{"formula": "1T-PtSe2", "sg": "No. 164", "case": "two-dimensional crystal, 1-layer slab", "xc": "r²SCAN", "remark": "doubtful: it includes the strain energy of another functional's geometry", "ΔH_f [eV atom⁻¹]": -0.43}
{"formula": "Ga1 In1 Se1 Te1", "sg": "No. 160", "case": "two-dimensional crystal, 1-layer slab", "xc": "PBE+D3(BJ)", "ΔH_f [eV atom⁻¹]": -0.27}
{"formula": "Ag1 Al6 Hf4 Zn1", "sg": "No. 12", "xc": "PET-OMAD-S (machine-learned potential)", "ΔH_f [eV atom⁻¹]": -0.42}
{"formula": "Te4 Ti1 V1", "sg": "No. 10", "xc": "MACE-MPA-0 (machine-learned potential)", "remark": "doubtful: it includes the strain energy of another functional's geometry", "ΔH_f [eV atom⁻¹]": -0.50}
{"formula": "Fe1 Li1 S1 Se1", "sg": "No. 156", "xc": "PBEsol", "remark": "doubtful: it includes the strain energy of another functional's geometry", "ΔH_f [eV atom⁻¹]": -0.46}
{"formula": "Co1 Zn1", "sg": "No. 194", "xc": "PET-OMat-S (machine-learned potential)", "ΔH_f [eV atom⁻¹]": 0.04}
{"formula": "FeCoNi", "sg": "I4mm", "xc": "PBEsol", "ΔH_f [eV atom⁻¹]": 0.01}
{"formula": "Ga1 In2 Sb3", "sg": "No. 6", "xc": "PBEsol", "ΔH_f [eV atom⁻¹]": -0.08}
{"formula": "Mg1 S1 Se1 Te2 Zn3", "sg": "No. 6", "xc": "PET-OMat-S (machine-learned potential)", "ΔH_f [eV atom⁻¹]": -0.70}
{"formula": "Na7LiSe4", "sg": "P-43m", "xc": "PBE+D3", "remark": "doubtful: it includes the strain energy of another functional's geometry", "ΔH_f [eV atom⁻¹]": -1.10}
{"formula": "MoRu", "sg": "P-6m2", "xc": "PET-OMat-S (machine-learned potential)", "ΔH_f [eV atom⁻¹]": 0.07}
{"formula": "B27-TiB", "xc": "LDA", "ΔH_f [eV atom⁻¹]": -0.90, "experiment": "formation enthalpy = -160.25 kJ/mol (298 K)"}
{"formula": "Bi4 Cl1 I3 S4", "sg": "No. 6", "xc": "r2SCAN+D3(BJ)", "ΔH_f [eV atom⁻¹]": -0.69}
{"formula": "S1 Sn3 Te2", "sg": "No. 164", "xc": "r²SCAN", "remark": "doubtful: it includes the strain energy of another functional's geometry", "ΔH_f [eV atom⁻¹]": -0.29}
{"formula": "K3AgCr2O8", "sg": "P-3m1", "xc": "vdW-DF-cx", "ΔH_f [eV atom⁻¹]": -1.98}
{"formula": "Al1 As4 Ga2 In2 Sb1", "sg": "No. 8", "xc": "PBE", "ΔH_f [eV atom⁻¹]": -0.27}